DFT results

With r2SCAN+rVV10, we obtain for rhombohedral BaSn2I6 [R-3m] an energy above hull of 62 meV/atom, a cohesive energy of 2.97 eV/atom, a density of 4.77 g/cm³ and a formation energy with spin-orbit coupling of -0.966 eV/atom.
Calculations on monoclinic Y4SnSbTe2 [P2/m] with r2SCAN+rVV10 yield an electrons per atom (filled shells, Sb 5s) of 1.5, a band centre from the Fermi level (filled shells, Sb 5s) of -9.88 eV, an electrons per atom (filled shells, Sb 5p) of 3.9, a band centre from the Fermi level (filled shells, Sb 5p) of -2.93 eV, an electrons per atom (filled shells, Te 5s) of 1.6 and a band centre from the Fermi level (filled shells, Te 5s) of -12.55 eV.